1. Sr4Se3S (Pm-3m): PBE calculated band gap 2.29 eV
2. Sn2SeTe (R-3m, rhombohedral), neutral vacancy on the selenium sublattice, 28 atoms per supercell: PBEsol (remark: doubtful) net spin moment of the cell 0.071 μB
3. TiVSi4 (F222, orthorhombic), (110) surface, 4.1 Å thick film: revPBE (remark: doubtful: it includes the strain energy of another functional's geometry) surface energy 1.69 J/m2
4. PtPd2Bi3 (R-3c, rhombohedral): PET-OMAD-S (machine-learned potential) shear modulus (Hill average) 27.82 GPa, Young's modulus (Hill average) 76.51 GPa, elastic constant C11 128.4 GPa, elastic constant C12 89.04 GPa, elastic constant C13 83.27 GPa, elastic constant C33 153.2 GPa
5. PbSnS2 (R-3m), (10-10) surface, 7.3 Å film: MS2 calculated smallest direct gap 0.989 eV
6. bcc Fe (Im-3m), (110) surface, 8.0 Å film: PW91 net moment 2.38 μB/atom
7. zinc aluminate (I41/amd, tetragonal): PBE lattice constant a 5.783 Å, lattice constant c 8.176 Å
8. AuAlC2N4 (C2/m, monoclinic), (010) surface, 4.8 Å thick film: PBE calculated band gap 2.59 eV